When the aqueous conversion of [Hf(C2H3O2)2(OH)3(H2O)]⁻ (pentagonal bipyramidal, singlet, ligand bound by 3 carboxyl O) to [Hf(C2H3O2)2(OH)3]⁻ (pentagonal bipyramidal, singlet, ligand bound by 4 carboxyl O) (balanced by liquid water; ligand, in any protonation state: acetate) is calculated with LC-ωPBE-D3(BJ)/SMD//B3LYP-D4 with no outer waters (remark: not checked against measurements), the standard Gibbs energy change at 25 °C is -12.1 kJ/mol.

When the etch step *Al + *OH + HBr(g) → *Al-Br + H2O(g) (HBr turning OH into H2O) on hydroxylated α-Al₂O₃(0001) with 5.1 μ1-OH and 5.1 μ-OH per nm² (in-plane cell area of 1.37 nm²) is calculated with transition-state theory on rev-vdW-DF2//r2SCAN+rVV10 (remark: not checked against measurements; a barrierless path may exist; a higher saddle may lie on the way; other bonds change too; the products lie above the transition state; the saddle covers only a later part of the step), the log10 of the rate constant of crossing the barrier in s⁻¹ (from the start of the path, 25 °C) is 10.3, the log10 of the rate constant of crossing the barrier in s⁻¹ (from the start of the path, 250 °C) is 11.1 and the log10 of the rate constant of crossing the barrier in s⁻¹ (from the start of the path, 600 °C) is 11.6.